1. glassy InGaZnO$_4$, O atom (bonded to 1 In, 1 Ga and 1 Zn; to 1 In, 1 Ga and 2 Zn without the defect; 3.54 Å from the defect) at interstitial H (charge -1; as a hydroxyl; nearest metals Zn at 2.4 Å, Ga at 2.4 Å, Zn at 2.5 Å, In at 2.7 Å and In at 2.8 Å): DFT (r2SCAN) (remark: such values missed their lab check; a learned potential made the glass; metals trap two of the electrons, and in HSE06 such forms are almost never as stable as charge +1) quadrupole coupling C_Q of ¹⁷O 4.72 MHz, field-gradient asymmetry η 0.34